{"compound": "Al2In2BiAsSb2", "space_group": "Fmm2", "method": "HISS", "calculated bandgap energy [eV]": 1.13}
{"compound": "Ta₅Mo₃", "space_group": "No. 229", "method": "MACE-MPA-0 (machine-learned potential)", "formation energy per atom [eV per atom]": -0.12}
{"compound": "Ti2GaAl3", "space_group": "R-3m", "method": "PBEsol+DMFT", "calculated bandgap energy [eV]": 0.00}
{"compound": "B3N2P", "space_group": "C222", "method": "PBEsol", "CBM effective mass [m0]": 0.35}